Calculated properties

1. Cd2Se7Zn5 (space group R3m): DFT (PBEsol) calculated minimum vertical band gap 0.742 eV
2. SrNiPb2 (space group Cmcm): SevenNet-l3i5 (machine-learned potential) volume per atom 28 Å^3/atom
3. Ag3BiO4 (space group Aem2): HSE06 hybrid DFT (remark: doubtful: it includes the strain energy of another functional's geometry) total-energy difference E − E(ordered I-42m) -23.28 meV atom⁻¹
4. C7Ge8Si (space group P3m1), at p = 2 GPa: LAK electronic density of states near the Fermi level (within about 0.4 eV) 0.221 states/eV per atom
5. GeS4Si (space group P1): r2SCAN meta-GGA volume per atom 23 Å^3/atom
6. NiAs-type VS (space group P63/mmc): r2SCAN+rVV10 electronic density of states near the Fermi level (within about 0.2 eV) 0.745 states/eV per atom, avg. Fermi velocity v_F 3.622 10⁵ m/s
7. In3Pd2 (space group P-3m1), (10-10) in-plane biaxial strain of -2%: r2SCAN meta-GGA electronic density of states near the Fermi level (within about 0.2 eV) 0.269 states/eV per atom, mean in-plane stress (negative in compression) -3.808 GPa
8. Hf2Ir (space group I4/mcm): DFT (PBEsol) electronic density of states near the Fermi level (within about 0.2 eV) 0.944 states/eV per atom